First-principles data

Within r²SCAN, ordered Mg0.25Cd0.75S in P3m1 (uniaxial [0001] strain of +3%) is found to have an avg. transverse strain εT of -0.941 %.